TaNbNi6 (Pmm2) (-1.5% biaxial strain in the (100) plane) was studied in DFT (PBE), where its near-Fermi-level density of states (DOS, window half-width ≈ 0.2 eV) equals 0.630 states/eV per atom, its strain energy equals 7.454 meV/atom and its average in-plane stress (tensile positive) equals -6.474 GPa.
Within DFT (PBEsol), L12 TaIr3 (Pm-3m) is found to have a near-Fermi-level density of states (DOS, window half-width ≈ 0.2 eV) of 0.361 states/eV per atom and a mean Fermi velocity ⟨vF⟩ of 6.129 10⁵ m/s.
Within DFT (PBE), ThCr2Si2-type BaPd2As2 (I4/mmm) (+1.2% biaxial strain in the (001) plane) is found to have a near-Fermi-level density of states (DOS, window half-width ≈ 0.2 eV) of 0.430 states/eV per atom.
HfTa3Si4 (hafnium tantalum silicide) (Pmm2) was studied in DFT (PBE), where its near-Fermi-level density of states (DOS, window half-width ≈ 0.2 eV) equals 0.454 states/eV per atom.
Within DFT (PBE), AlB2P2As (P3m1) (+3% biaxial strain in the (10-10) plane) is found to have a near-Fermi-level density of states (DOS, window half-width ≈ 0.2 eV) of 0.262 states/eV per atom.
Within DFT (PBE), VSbS3 (P3m1) is found to have a near-Fermi-level density of states (DOS, window half-width ≈ 0.2 eV) of 0.239 states/eV per atom, a spin polarisation near the Fermi level of 99.41 % and a highest spin magnetic moment among all atomic sites of 2.313 μ_B.
Within DFT (PBEsol), HfTa2NbC4 (hafnium tantalum niobium carbide) (Cmmm) (ε = +3% along [100], all other strain components zero) is found to have a near-Fermi-level density of states (DOS, window half-width ≈ 0.2 eV) of 0.313 states/eV per atom.
AuGaSTe (R3m) (at 1 GPa) was studied in PBE+D3(BJ), where its near-Fermi-level density of states (DOS, window half-width ≈ 0.2 eV) equals 0.115 states/eV per atom.